Simulation summary

- amorphous HfO2 with 6.7 OH per nm², then modified (added HF: 1.7 per nm²), recoil ejection of HfF(OH) from the surface, kick along the outward normal to the group HfF(OH) as a whole, which has 4 Hf-O bonds to the surface and whose Hf lies 2.06 Å below the highest atom, 1.19 nm² cell at 0 K: r2SCAN molecular dynamics (remark: not checked against measurements; may be off, as the trajectory didn't conserve energy well; may be lower, as a weaker kick's trajectory was cut short; a learned potential made the glass; the threshold for a recoil of one of its atoms alone could be quite different) threshold energy for recoil ejection of Hf in the form of HfF(OH)3 10.4 eV